DFT results

HSEsol predicts that an Al-for-Te substitution (Al_Te) (3-fold site) in Te6O11Br2 in Cmcm, orthorhombic (site fraction 1/12) has a calculated largest energy gap near the Fermi level of 3.200 eV, a calculated electronic gap between occupied and empty levels of 0.365 eV, a total spin magnetic moment of the cell of 1 μ_B and a largest local spin magnetic moment μ_spin of 0.111 μ_B.

HSE06 predicts that an isolated sheet of Hf2ZrS2Se4 has a calculated largest energy gap near the Fermi level of 1.401 eV and a calculated electronic gap between occupied and empty levels of 1.401 eV.